Relaxed structures from a DFT study of interstitial Mn in GaAl7N8 (Cm)

They can include metastable forms and reference structures, such as a clean host or a free molecule. Learned potentials proposed many of the starting structures, and made any amorphous part.

A periodic cell (Al28Ga4MnN32, charge -1, net moment 4 μB), relaxed in HSE06:
65
Lattice="-5.0094 -6.2314 -5.3961 5.0094 -6.2314 5.3961 -5.0098 -6.2314 5.3975" pbc="T T T"
Al -4.951 -7.783 -2.68
Al -2.366 -3.127 -1.852
N -4.357 -9.353 -1.848
Al -2.461 -9.35 -1.82
Al -7.504 -9.347 -1.798
N -4.401 -6.21 -1.809
Al -2.502 -6.218 -1.813
N -6.938 -12.448 0.011
Al -5.053 -12.334 0.049
N -6.961 -9.35 0.001
Ga -5.018 -9.311 -0.027
N -1.882 -9.342 -0.017
Al -5.009 -6.258 -0.017
N -1.961 -6.231 -0.019
N -1.823 -3.132 0.016
N 0.612 -7.789 0.849
Al -7.523 -10.893 0.912
Al -2.488 -10.908 0.877
N 0.625 -10.876 0.893
N -4.381 -10.831 0.898
N -4.391 -7.768 0.882
Al -2.518 -7.791 0.86
Al -2.492 -4.669 0.899
N 0.548 -4.696 0.948
N 0.609 -1.575 0.929
N -4.109 -13.562 1.079
Al -4.982 -14.039 2.637
Al -0.057 -7.781 2.572
N -6.918 -13.999 2.703
N -6.856 -10.934 2.676
Al -4.968 -10.915 2.678
N -1.889 -10.909 2.677
Al 0.021 -10.887 2.676
Al -4.967 -7.773 2.667
N -1.934 -7.796 2.657
N -1.891 -4.67 2.714
Al -0.005 -4.672 2.713
N -1.815 -14.031 2.762
N 0.751 -9.323 3.268
N -4.38 -15.582 3.608
N -4.381 -12.453 3.57
Al -2.493 -12.467 3.583
Al -2.524 -9.364 3.563
N -4.432 -9.341 3.558
N -4.35 -6.246 3.561
Al -2.475 -6.234 3.587
N 0.604 -6.232 3.591
Al 2.536 -6.242 3.591
Mn 0.867 -8.164 4.747
Ga -5.043 -12.46 5.35
Al -4.987 -15.576 5.383
N -1.909 -12.479 5.389
Al -4.92 -9.367 5.397
N -2.25 -9.448 5.391
Ga -4.947 -6.221 5.375
N 3.162 -6.189 5.358
Ga -0.362 -9.529 5.918
Al -2.506 -14.025 6.292
Al -2.607 -10.997 6.326
Al -2.504 -7.805 6.298
N 0.655 -11.116 6.386
Al 2.708 -7.726 6.353
N -1.839 -13.993 8.059
N -1.904 -10.928 8.093
Al 0.015 -10.917 8.121

A periodic cell (Al28Ga4MnN32, charge -3, net moment 4 μB), relaxed in HSE06 with forces of up to 0.16 eV/Å left:
65
Lattice="-5.0094 -6.2314 -5.3961 5.0094 -6.2314 5.3961 -5.0098 -6.2314 5.3975" pbc="T T T"
Al -4.961 -7.754 -2.639
Al -2.21 -3.118 -1.89
N -4.348 -9.33 -1.839
Al -2.459 -9.345 -1.823
N -4.354 -6.226 -1.795
Al -2.479 -6.227 -1.816
N -6.943 -12.442 0.005
N -1.872 -12.399 -0.03
N -6.975 -9.365 0.024
Ga -5.025 -9.315 -0.016
N -1.904 -9.318 -0.016
Al 0 -9.342 0.026
N -1.9 -6.226 -0.046
N -1.754 -3.079 -0.004
N -4.4 -10.898 0.837
N -4.401 -7.736 0.838
Al -7.549 -10.903 0.929
Al -2.514 -10.891 0.852
N 0.573 -7.805 0.905
Al -2.523 -7.741 0.853
Al -2.371 -4.651 0.911
N 0.594 -10.849 0.959
N 0.536 -4.713 0.969
N 0.538 -1.474 0.992
N -4.117 -13.681 1.096
Al -4.955 -10.945 2.623
N -1.957 -10.902 2.641
Al -4.959 -7.714 2.622
N -6.888 -14.017 2.677
Al -4.973 -14.036 2.657
N -6.821 -10.973 2.655
N -1.932 -7.773 2.655
Al -0.018 -7.787 2.701
Al 0.029 -4.657 2.729
N -1.823 -14.02 2.796
N -1.835 -4.639 2.759
Al -0.013 -10.837 2.854
N 0.954 -9.301 3.212
N -4.511 -9.332 3.436
Al -2.591 -9.339 3.522
N -4.401 -15.569 3.623
Al -2.502 -15.572 3.619
N -4.377 -12.457 3.566
Al -2.497 -12.454 3.61
N -4.362 -6.218 3.591
Al -2.489 -6.208 3.581
N 0.633 -6.2 3.581
Al 2.525 -6.246 3.602
Mn 0.94 -8.443 4.91
N -2.717 -9.309 5.35
Ga -4.974 -18.624 5.402
N -1.995 -12.557 5.412
Ga -5 -12.474 5.372
Al -0.032 -12.353 5.378
Ga -0.59 -9.928 5.421
Al -4.726 -9.319 5.382
Al -0.025 -6.231 5.391
Al -2.553 -14.056 6.329
Al -2.577 -10.958 6.31
Al -2.55 -7.762 6.296
Al 2.759 -7.707 6.375
N 0.874 -11.176 6.494
N -1.806 -13.948 8.047
N -1.908 -10.922 8.119
Al 0.021 -10.88 8.063

A periodic cell (Al28Ga4MnN32, charge +5, net moment 2 μB), relaxed in HSE06 with forces of up to 0.19 eV/Å left:
65
Lattice="-5.0094 -6.2314 -5.3961 5.0094 -6.2314 5.3961 -5.0098 -6.2314 5.3975" pbc="T T T"
Al -5.085 -7.751 -2.675
N -4.303 -9.395 -1.977
N -4.388 -6.264 -1.843
Al -2.511 -6.224 -1.817
Al -2.331 -9.313 -1.578
Al -0.172 -3.056 -0.175
Al -4.899 -6.394 -0.084
N -6.874 -12.376 -0.041
Al -4.973 -12.437 0.014
Ga -0.03 -12.409 -0.015
N -6.943 -9.347 -0.018
Ga -0.056 -6.305 -0.025
N -1.995 -6.242 0.018
N -2.013 -3.127 -0.005
Ga -5.024 -9.386 0.079
N -1.841 -9.361 0.138
Al 0.049 -9.349 0.08
Al -7.504 -10.882 0.911
N -4.366 -10.943 0.923
N -4.349 -7.822 0.914
Al -2.577 -4.691 0.892
Al -2.483 -10.925 0.974
N 0.628 -10.912 0.951
Al -2.475 -7.811 0.989
N 0.621 -7.786 0.957
N 0.454 -4.537 1
N 0.704 -1.753 0.963
N -6.945 -14.08 2.689
Al -5 -14.028 2.73
N -1.929 -14.034 2.687
N -6.908 -10.921 2.694
Al -5.018 -10.922 2.691
Al -0.018 -10.924 2.721
Al -5.027 -7.795 2.674
Al -0.021 -7.804 2.726
N -2.012 -4.674 2.687
N -1.909 -10.919 2.764
N -1.914 -7.811 2.779
Al -0.171 -4.793 2.854
Al 2.489 -9.356 3.539
Al -2.541 -15.556 3.61
N -4.413 -12.464 3.593
Al -2.51 -12.476 3.606
N -4.451 -9.352 3.564
Al -2.563 -9.376 3.612
N 0.594 -9.363 3.56
N -4.424 -6.252 3.58
Al -2.532 -6.256 3.604
N 0.582 -6.261 3.622
Al 2.465 -6.256 3.588
N -4.448 -15.567 3.65
N -1.809 -12.578 5.343
Ga 0.096 -9.265 5.362
N 3.063 -6.243 5.398
N -2.061 -9.377 5.523
Al -1.604 -11.05 6.229
Al -2.494 -14.024 6.307
N 0.406 -10.971 6.311
Al 2.472 -7.776 6.31
N 0.57 -7.742 6.345
Al -2.335 -7.609 6.253
Mn -3.415 -9.56 7.088
N -1.905 -14.01 8.092
N -1.986 -10.831 8.057
Al 0.077 -10.888 8.197

A periodic cell (Al28Ga4MnN32, charge +5, net moment 4 μB), relaxed in HSE06 with forces of up to 0.12 eV/Å left:
65
Lattice="-5.0094 -6.2314 -5.3961 5.0094 -6.2314 5.3961 -5.0098 -6.2314 5.3975" pbc="T T T"
Al -5.08 -7.752 -2.674
N -4.315 -9.382 -1.945
N -4.393 -6.25 -1.835
Al -2.505 -6.222 -1.799
Al -2.348 -9.303 -1.565
Al -4.897 -6.378 -0.072
Al -0.194 -3.1 -0.1
N -1.965 -12.455 0.005
N -6.886 -12.358 -0.034
Al -4.984 -12.422 0.004
Ga -0.029 -12.446 0.005
Ga -5.015 -9.373 0.041
N -6.958 -9.336 -0.009
N -1.983 -6.225 0.029
Ga 0.005 -6.226 0.019
N -2.05 -3.106 -0.005
N -1.849 -9.347 0.149
Al 0.05 -9.336 0.079
Al -7.507 -10.87 0.913
N -4.382 -10.924 0.929
N -4.358 -7.817 0.927
Al -2.585 -4.672 0.902
Al -2.483 -10.913 0.974
N 0.609 -10.908 0.951
Al -2.465 -7.789 0.989
N 0.61 -7.78 0.958
N 0.457 -4.531 0.994
N 0.688 -1.723 0.961
N -6.958 -14.073 2.693
Al -5.01 -14.013 2.735
N -1.933 -14.026 2.688
N -6.93 -10.907 2.704
Al -5.017 -10.908 2.702
Al -0.014 -10.915 2.724
Al -5.033 -7.794 2.692
Al -0.024 -7.783 2.725
N -2.043 -4.665 2.701
N -1.928 -10.904 2.774
N -1.936 -7.8 2.791
Al -0.188 -4.756 2.781
Al -2.551 -15.552 3.607
N -4.424 -12.452 3.595
Al -2.513 -12.479 3.608
Al -2.578 -9.363 3.637
N -4.48 -9.346 3.599
N 0.569 -9.348 3.564
Al 2.48 -9.335 3.562
N -4.443 -6.248 3.589
Al -2.546 -6.23 3.61
N 0.556 -6.229 3.61
Al 2.446 -6.227 3.589
N -4.46 -15.554 3.653
N -1.805 -12.583 5.339
Ga 0.075 -9.256 5.377
N -2.055 -9.357 5.529
Al -1.652 -11.054 6.228
Al -2.496 -14.015 6.308
N 0.386 -10.963 6.315
Al 2.457 -7.767 6.311
N 0.554 -7.723 6.346
Al -2.359 -7.586 6.256
Mn -3.379 -9.551 7.095
N -1.928 -13.992 8.099
N -1.985 -10.816 8.067
Al 0.06 -10.882 8.201

A periodic cell (Al28Ga4MnN32, charge -1, net moment 2 μB), relaxed in HSE06 with forces of up to 0.14 eV/Å left:
65
Lattice="-5.0094 -6.2314 -5.3961 5.0094 -6.2314 5.3961 -5.0098 -6.2314 5.3975" pbc="T T T"
Al -4.958 -7.795 -2.686
Al -2.397 -3.154 -1.854
N -4.359 -9.346 -1.84
Al -2.466 -9.35 -1.807
N -4.397 -6.234 -1.809
Al -2.496 -6.232 -1.814
N -6.956 -12.446 0.007
N -1.881 -12.438 -0.019
N -6.973 -9.348 0.004
Ga -5.022 -9.331 -0.019
N -1.892 -9.346 -0.006
Al -5.011 -6.265 -0.01
N -1.976 -6.228 -0.006
Ga -0.032 -6.215 0.019
N -1.858 -3.13 0.018
Al -5.069 -12.411 0.052
Al -7.525 -10.898 0.914
N -4.393 -10.869 0.9
Al -2.503 -10.912 0.884
N 0.618 -10.896 0.872
N -4.392 -7.769 0.891
Al -2.515 -7.796 0.876
N 0.592 -7.798 0.896
Al -2.516 -4.657 0.897
N 0.578 -4.652 0.948
N 0.627 -1.589 0.922
N -4.205 -13.655 1.151
Al 0.017 -10.925 2.644
N -6.888 -14.022 2.696
Al -4.97 -13.97 2.739
N -6.845 -10.953 2.677
Al -4.964 -10.922 2.687
N -1.899 -10.915 2.687
Al -4.975 -7.785 2.672
N -1.949 -7.8 2.671
Al -0.065 -7.812 2.666
N -1.909 -4.666 2.705
Al -0.003 -4.664 2.714
N -1.821 -14.032 2.771
N 0.749 -9.409 3.274
N -4.363 -6.243 3.544
N -4.408 -15.575 3.597
Al -2.508 -15.578 3.601
Al -2.486 -12.467 3.605
N -4.372 -12.426 3.635
Al -2.529 -9.362 3.574
N -4.426 -9.345 3.581
Al -2.48 -6.235 3.589
N 0.631 -6.174 3.564
Al 2.548 -6.209 3.575
Mn 1.043 -7.984 4.655
Al -4.998 -15.578 5.399
N -1.905 -12.477 5.406
Ga -0.201 -9.522 5.44
Al -4.971 -9.358 5.401
N -2.118 -9.431 5.409
Ga -4.969 -6.242 5.368
Al -2.522 -14.025 6.308
Al -2.564 -10.969 6.332
N 0.597 -11.023 6.345
Al -2.485 -7.798 6.293
Al 2.622 -7.745 6.384
N -1.846 -14.001 8.065
N -1.87 -10.896 8.088
Al 0.02 -10.915 8.111

A periodic cell (Al28Ga4MnN32, charge -2, net moment 1 μB), relaxed in HSE06 with forces of up to 0.16 eV/Å left:
65
Lattice="-5.0094 -6.2314 -5.3961 5.0094 -6.2314 5.3961 -5.0098 -6.2314 5.3975" pbc="T T T"
Al -4.971 -7.795 -2.693
N -4.363 -9.349 -1.84
Al -2.467 -9.347 -1.805
N -4.365 -6.264 -1.827
Al -2.484 -6.229 -1.817
Al -2.372 -3.096 -1.839
Ga -9.981 -12.467 0.014
N -6.953 -12.431 0.032
N -1.881 -12.429 -0.005
N -6.98 -9.347 0.012
Ga -5.03 -9.316 -0.018
N -1.893 -9.336 -0.007
Al 0.014 -9.35 0.017
N -1.962 -6.222 -0.012
Ga -0.029 -6.195 -0.028
N -1.822 -3.148 0.033
Al -5.069 -12.387 0.068
N 0.586 -7.763 0.832
Al -7.548 -10.883 0.948
N -4.389 -10.855 0.892
Al -2.496 -10.901 0.883
N 0.598 -10.894 0.91
N -4.395 -7.757 0.873
Al -2.524 -7.782 0.866
Al -2.495 -4.665 0.924
N 0.626 -1.584 0.937
N 0.575 -4.667 0.957
N -4.253 -13.692 1.097
Al -0.062 -7.779 2.582
N -6.874 -14.023 2.708
Al -4.966 -13.99 2.713
N -1.845 -14.029 2.746
N -6.833 -10.935 2.696
Al -4.957 -10.903 2.68
N -1.925 -10.903 2.672
Al -4.944 -7.761 2.668
N -1.952 -7.787 2.664
N -1.883 -4.666 2.736
Al 0.006 -4.673 2.724
Al 0.01 -10.874 2.751
N 0.858 -9.288 3.074
N -4.407 -15.576 3.611
Al -2.509 -15.573 3.605
Al -2.48 -12.457 3.6
N -4.366 -12.424 3.592
Al -2.512 -9.356 3.599
N -4.415 -9.334 3.575
N -4.351 -6.247 3.597
Al -2.476 -6.229 3.612
N 0.62 -6.206 3.577
Al 2.547 -6.243 3.604
Mn 0.885 -8.048 4.641
Ga -0.249 -9.815 5.29
N -1.927 -12.493 5.411
Al -0.008 -12.446 5.366
Al -4.933 -9.354 5.41
N -2.194 -9.409 5.45
Al -2.529 -14.029 6.325
Al -2.567 -10.973 6.343
Al -2.477 -7.795 6.313
Al 2.582 -7.764 6.327
N 0.666 -11.104 6.466
N -1.796 -13.97 8.059
N -1.883 -10.909 8.113
Al 0.018 -10.927 8.153

A periodic cell (Al28Ga4MnN32, charge -2, net moment 3 μB), relaxed in HSE06 with forces of up to 0.13 eV/Å left:
65
Lattice="-5.0094 -6.2314 -5.3961 5.0094 -6.2314 5.3961 -5.0098 -6.2314 5.3975" pbc="T T T"
Al -4.967 -7.797 -2.692
Al -2.273 -3.111 -1.869
N -4.364 -9.352 -1.842
Al -2.467 -9.345 -1.815
N -4.327 -6.301 -1.848
Al -2.47 -6.242 -1.82
Ga -9.987 -12.438 0.029
N -6.947 -12.428 0.03
Al -5.064 -12.352 0.047
N -1.892 -12.434 -0.015
Al 0.008 -9.35 0.022
N -6.978 -9.347 0.019
Ga -5.029 -9.29 -0.017
N -1.898 -9.329 -0.017
N -1.95 -6.214 -0.015
N -1.792 -3.133 0.02
N 0.577 -7.769 0.841
Al -7.559 -10.881 0.949
Al -2.502 -10.894 0.864
N 0.586 -10.874 0.949
N -4.392 -10.842 0.877
Al -2.524 -7.77 0.862
N -4.395 -7.732 0.866
Al -2.482 -4.653 0.924
N 0.605 -1.562 0.937
N 0.561 -4.683 0.959
N -1.968 -10.906 2.639
Al -0.045 -7.764 2.59
N -6.861 -14.029 2.695
Al -4.965 -14.001 2.703
N -6.814 -10.952 2.681
Al -4.937 -10.906 2.667
N -1.939 -7.786 2.668
Al -4.935 -7.733 2.662
N -1.874 -4.66 2.741
Al 0.002 -4.665 2.723
N -1.849 -14.027 2.753
Al -0.01 -10.861 2.862
N 0.942 -9.242 3.115
N -4.404 -15.568 3.617
Al -2.509 -15.575 3.615
N -4.369 -12.434 3.58
Al -2.482 -12.448 3.607
Al -2.521 -9.362 3.593
N -4.43 -9.327 3.555
N -4.348 -6.231 3.612
Al -2.478 -6.224 3.611
N 0.612 -6.21 3.591
Al 2.538 -6.24 3.601
Mn 0.852 -8.214 4.745
Ga -0.386 -9.994 5.174
Al -0.011 -12.394 5.333
N -1.959 -12.515 5.423
Ga -5.036 -12.437 5.362
Al -4.89 -9.348 5.408
N -2.279 -9.389 5.462
Al -2.537 -14.038 6.337
Al -2.585 -10.979 6.347
Al -2.498 -7.783 6.315
Al 2.631 -7.754 6.344
N 0.7 -11.071 6.484
N 0.756 -7.47 6.46
N -1.784 -13.955 8.07
N -1.885 -10.913 8.113
Al 0.026 -10.916 8.146

A periodic cell (Al28Ga4MnN32, charge +2, net moment 5 μB), relaxed in HSE06:
65
Lattice="-5.0094 -6.2314 -5.3961 5.0094 -6.2314 5.3961 -5.0098 -6.2314 5.3975" pbc="T T T"
Al -4.816 -7.647 -2.611
N -4.389 -9.359 -1.869
Al -2.465 -9.358 -1.798
Al -2.453 -6.211 -1.802
Al -2.475 -3.127 -1.83
N -4.354 -6.148 -1.749
N -6.961 -9.359 0.027
Ga -5.016 -9.359 -0.007
N -1.905 -9.359 -0.001
Al -0.011 -9.358 0.025
N -1.933 -6.262 -0.01
N -1.887 -3.127 -0.014
Al -2.6 -4.783 0.848
N -4.387 -10.956 0.879
Al -7.506 -10.925 0.915
Al -2.495 -10.904 0.891
N 0.623 -10.891 0.919
N -4.387 -7.762 0.879
Al -2.495 -7.814 0.891
N 0.623 -7.826 0.919
N 0.616 -4.634 0.926
N 0.616 -1.62 0.925
Mn -1.013 -3.13 1.789
Al -4.986 -10.931 2.65
Al -4.986 -7.787 2.649
N -6.933 -14.02 2.7
Al -5.029 -14.026 2.716
N -1.879 -14.028 2.706
N -6.876 -10.91 2.695
N -1.874 -10.926 2.68
Al 0.019 -10.889 2.692
N -1.874 -7.791 2.68
Al 0.019 -7.829 2.692
N -1.881 -4.691 2.706
Al 0.199 -4.839 2.786
N -4.347 -9.359 3.47
Al -2.45 -9.359 3.534
N -4.46 -15.59 3.611
N -4.383 -12.47 3.553
Al -2.49 -12.453 3.596
N 0.639 -9.359 3.566
Al -2.49 -6.264 3.596
N 0.656 -6.339 3.647
Al 2.557 -6.276 3.595
N -4.383 -6.247 3.553
Al -2.61 -15.59 3.709
Al -4.795 -9.358 5.207
Ga -5.002 -12.48 5.393
N -1.91 -12.476 5.39
Al -0.018 -12.465 5.408
N -1.98 -9.358 5.368
Ga -0.021 -9.358 5.38
Al -0.017 -6.253 5.409
Ga -5.001 -6.237 5.393
N -1.909 -6.241 5.39
N 3.077 -6.224 5.387
Al 2.41 -7.703 6.244
Al -2.497 -14.024 6.311
Al -2.475 -10.921 6.292
N 0.567 -10.94 6.329
Al -2.475 -7.796 6.292
N 0.568 -7.777 6.329
N -1.867 -14.039 8.091
N -1.925 -10.929 8.097
Al -0.02 -10.923 8.112

A periodic cell (Al28Ga4MnN32, charge +2, net moment 1 μB), relaxed in DD-RSH-CAM:
65
Lattice="-5.0094 -6.2314 -5.3961 5.0094 -6.2314 5.3961 -5.0098 -6.2314 5.3975" pbc="T T T"
Al -4.871 -7.616 -2.593
N -4.437 -9.359 -1.902
Al -2.489 -9.359 -1.813
Al -2.462 -6.209 -1.796
Al -2.467 -3.127 -1.806
N -4.362 -6.137 -1.743
N -6.97 -9.359 0.014
Ga -5.03 -9.359 -0.009
N -1.918 -9.359 -0.015
Al -0.007 -9.359 0.011
N -1.94 -6.25 -0.006
N -1.855 -3.127 0.034
N -4.392 -10.958 0.871
Al -7.511 -10.92 0.914
Al -2.498 -10.91 0.886
N 0.618 -10.891 0.92
N -4.393 -7.76 0.871
Al -2.498 -7.807 0.886
N 0.618 -7.827 0.921
Al -2.554 -4.742 0.872
N 0.565 -4.609 0.939
N 0.565 -1.646 0.939
Mn -0.769 -3.127 1.791
Al -4.985 -10.938 2.642
Al -4.985 -7.78 2.642
N -1.85 -14.067 2.684
N -6.94 -14.02 2.699
Al -5.027 -14.034 2.713
N -6.877 -10.909 2.701
N -1.876 -10.928 2.679
Al 0.019 -10.879 2.694
N -1.876 -7.789 2.679
Al 0.019 -7.839 2.694
N -1.85 -4.65 2.684
Al 0.138 -4.87 2.804
N -4.375 -12.475 3.55
N -4.352 -9.359 3.458
Al -2.457 -9.359 3.538
N -4.375 -6.243 3.55
N -4.44 -15.59 3.606
Al -2.482 -12.471 3.587
N 0.646 -9.359 3.576
Al 2.547 -6.277 3.6
Al -2.482 -6.247 3.587
Al -2.569 -15.59 3.664
N 0.647 -6.349 3.653
Al -4.854 -9.359 5.172
Ga -5.012 -12.482 5.39
N -1.92 -12.47 5.393
Al -0.012 -12.447 5.421
N -1.987 -9.359 5.372
Ga -0.018 -9.359 5.394
Al -0.012 -6.271 5.421
Ga -5.012 -6.235 5.39
N -1.92 -6.248 5.393
N 3.07 -6.237 5.391
Al -2.501 -14.029 6.31
Al -2.502 -10.912 6.295
N 0.592 -10.935 6.337
Al -2.502 -7.805 6.295
N 0.592 -7.782 6.337
Al 2.455 -7.744 6.268
N -1.868 -14.04 8.097
N -1.931 -10.929 8.095
Al -0.018 -10.916 8.109

A periodic cell (Al28Ga4MnN32, net moment 3 μB), relaxed in DD-RSH-CAM with forces of up to 0.13 eV/Å left:
65
Lattice="-5.0094 -6.2314 -5.3961 5.0094 -6.2314 5.3961 -5.0098 -6.2314 5.3975" pbc="T T T"
Al -4.972 -7.783 -2.667
Al -2.315 -3.158 -1.905
N -4.365 -9.347 -1.836
Al -2.471 -9.344 -1.802
N -4.4 -6.208 -1.799
Al -2.498 -6.225 -1.812
N -6.942 -12.454 0.013
N -1.918 -12.454 -0.004
N -6.967 -9.348 0.009
Ga -5.016 -9.332 -0.01
N -1.887 -9.342 -0.007
Al -5.006 -6.261 0.005
N -1.976 -6.221 -0.013
Ga -0.033 -6.199 -0.035
N -1.867 -3.125 0.006
Al -5.07 -12.378 0.063
N 0.603 -7.775 0.82
Al -7.532 -10.898 0.905
N -4.373 -10.882 0.908
Al -2.481 -10.895 0.898
N 0.61 -10.893 0.862
N -4.39 -7.769 0.896
Al -2.519 -7.791 0.866
Al -2.505 -4.662 0.907
N 0.6 -1.585 0.945
N 0.562 -4.665 0.953
Al -0.07 -7.783 2.537
Al 0.041 -10.888 2.648
N -6.889 -14.014 2.705
Al -4.974 -13.979 2.735
N -6.828 -10.965 2.66
Al -4.948 -10.91 2.685
N -1.874 -10.887 2.704
Al -4.958 -7.774 2.68
N -1.939 -7.79 2.66
N -1.903 -4.665 2.714
Al -0.009 -4.666 2.72
N -1.844 -14.02 2.772
N 0.837 -9.325 3.134
N -4.406 -15.577 3.583
Al -2.507 -15.578 3.609
N -4.352 -12.427 3.581
Al -2.465 -12.444 3.615
N -4.42 -9.341 3.593
Al -2.512 -9.343 3.596
N -4.357 -6.251 3.575
Al -2.477 -6.233 3.595
N 0.613 -6.224 3.586
Al 2.55 -6.209 3.584
Mn 0.97 -8.124 4.608
Al -4.992 -15.576 5.377
N -1.9 -12.46 5.416
Al -4.968 -9.356 5.416
Ga -4.988 -6.246 5.385
N -2.154 -9.41 5.46
Ga -0.27 -9.58 5.591
Al -2.511 -14.02 6.303
Al -2.524 -7.779 6.322
Al -2.59 -10.972 6.352
N 0.609 -11.044 6.403
Al 2.636 -7.758 6.391
N 0.738 -7.552 6.459
N -1.827 -13.98 8.072
N -1.88 -10.9 8.104
Al 0.018 -10.938 8.152

A periodic cell (Al28Ga4MnN32, charge -1, net moment 4 μB), relaxed in DD-RSH-CAM with forces of up to 0.12 eV/Å left:
65
Lattice="-5.0094 -6.2314 -5.3961 5.0094 -6.2314 5.3961 -5.0098 -6.2314 5.3975" pbc="T T T"
Al -4.945 -7.783 -2.679
N -4.354 -9.354 -1.851
Al -2.358 -3.137 -1.865
Al -7.503 -9.346 -1.795
Al -2.458 -9.347 -1.825
N -4.4 -6.209 -1.809
Al -2.501 -6.221 -1.815
N -6.937 -12.445 0.01
N -6.964 -9.35 0.003
Ga -5.018 -9.311 -0.028
N -1.883 -9.343 -0.021
Al -5.01 -6.263 -0.015
N -1.966 -6.232 -0.021
N -1.836 -3.123 0.014
Al -5.049 -12.331 0.058
Al -7.526 -10.894 0.91
Al -2.491 -10.91 0.875
N 0.623 -10.873 0.893
N -4.383 -10.826 0.899
N -4.393 -7.769 0.884
Al -2.521 -7.792 0.859
N 0.607 -7.791 0.853
Al -2.496 -4.671 0.9
N 0.611 -1.578 0.931
N 0.535 -4.697 0.951
N -4.077 -13.521 1.093
Al -4.973 -14.034 2.624
Al -0.056 -7.787 2.575
N -6.916 -13.998 2.699
N -6.854 -10.939 2.672
Al -4.967 -10.917 2.676
N -1.889 -10.909 2.675
Al 0.024 -10.882 2.676
Al -4.97 -7.771 2.665
N -1.934 -7.799 2.655
N -1.891 -4.67 2.715
Al -0.006 -4.674 2.716
N -1.806 -14.03 2.771
N 0.765 -9.323 3.26
N -4.378 -15.58 3.607
N -4.381 -12.45 3.572
Al -2.494 -12.466 3.585
Al -2.535 -9.367 3.561
N -4.443 -9.341 3.556
N -4.346 -6.25 3.561
Al -2.472 -6.237 3.586
N 0.614 -6.232 3.593
Al 2.547 -6.225 3.582
Mn 0.877 -8.166 4.765
Ga -5.047 -12.464 5.349
N 3.165 -6.187 5.349
Al -4.987 -15.575 5.38
N -1.913 -12.481 5.393
N -2.272 -9.46 5.386
Al -4.925 -9.368 5.399
Ga -4.941 -6.222 5.375
Ga -0.389 -9.548 5.934
Al -2.512 -14.027 6.293
Al -2.627 -11.003 6.321
Al -2.5 -7.81 6.292
N 0.653 -11.129 6.388
Al 2.719 -7.709 6.37
N -1.844 -13.991 8.063
N -1.897 -10.921 8.08
Al 0.026 -10.922 8.124

A periodic cell (Al28Ga4MnN32, charge -3, net moment 4 μB), relaxed in DD-RSH-CAM with forces of up to 0.18 eV/Å left:
65
Lattice="-5.0094 -6.2314 -5.3961 5.0094 -6.2314 5.3961 -5.0098 -6.2314 5.3975" pbc="T T T"
Al -4.943 -7.755 -2.643
Al -2.197 -3.108 -1.919
N -4.346 -9.337 -1.845
Al -2.457 -9.346 -1.826
N -4.351 -6.221 -1.804
Al -2.48 -6.22 -1.818
N -6.936 -12.454 0.011
Ga -9.956 -12.386 0.001
N -1.84 -12.376 -0.048
N -6.973 -9.356 0.021
Ga -5.02 -9.306 -0.019
N -1.9 -9.318 -0.022
Al 0.007 -9.342 0.029
N -1.925 -6.223 -0.036
N -1.804 -3.068 -0.002
N -4.406 -10.89 0.828
Al -2.521 -10.895 0.837
N -4.396 -7.721 0.835
Al -7.542 -10.902 0.93
Al -2.519 -7.75 0.857
N 0.575 -7.802 0.907
Al -2.401 -4.65 0.915
N 0.605 -10.845 0.959
N 0.486 -4.72 0.983
N 0.545 -1.487 0.979
N -4.045 -13.615 1.136
Al -4.969 -14.039 2.64
Al -4.95 -10.951 2.617
N -1.977 -10.917 2.617
Al -4.954 -7.709 2.614
N -6.892 -14.014 2.684
N -6.809 -10.973 2.652
N -1.924 -7.792 2.665
Al 0.006 -7.805 2.722
Al 0.008 -4.667 2.746
N -1.799 -14.018 2.812
N -1.855 -4.647 2.761
Al -0.023 -10.822 2.875
N 0.983 -9.302 3.198
N -4.52 -9.329 3.439
Al -2.597 -9.366 3.516
N -4.4 -15.568 3.619
Al -2.501 -15.568 3.618
N -4.385 -12.455 3.582
Al -2.507 -12.455 3.603
Al 2.53 -6.256 3.603
N -4.349 -6.216 3.577
Al -2.478 -6.223 3.591
N 0.636 -6.21 3.587
Mn 1.014 -8.551 5.003
Ga -5.027 -12.484 5.375
N -1.994 -12.52 5.416
Al -0.02 -12.333 5.362
Ga -0.692 -9.861 5.368
N -2.744 -9.371 5.363
Al -4.739 -9.327 5.385
Al -0.001 -6.261 5.397
Al -2.548 -14.044 6.32
Al -2.658 -10.994 6.339
Al -2.521 -7.795 6.292
Al 2.795 -7.655 6.391
N 0.82 -11.116 6.464
N -1.793 -13.939 8.029
N -1.906 -10.92 8.097
Al 0.03 -10.879 8.065
